DFT results

## tetragonal NpOSe [P4/nmm], neutral Np vacancy (V_Np), 24-atom simulation cell
PBEsol results
remark: doubtful
DOS near E_F (about ±0.4 eV): 1.502 states/eV per atom
spin polarization near E_F: 89.83 %

## monoclinic HgK2Cl4 [C2/m]
HSEsol results
computed minimum vertical band gap: 4.077 eV